Simulation summary

1. Bi3Zr5P (space group P6_3/mcm, hexagonal): DFT-r2SCAN formation enthalpy -0.73 eV/atom